Computed values

At the r²SCAN+rVV10 level, LaCuMgSeS2 (space group Cmcm) shows a calculated density of 5.07 g/cc, a formation energy with respect to competing phases of 56 meV atom⁻¹ and an E_coh of 4.77 eV/atom.

At the r²SCAN level, Lu3O4F (space group C2/c) shows a calculated density of 9.13 g/cc, a formation energy with respect to competing phases of 189 meV atom⁻¹ and an E_coh of 6.93 eV/atom.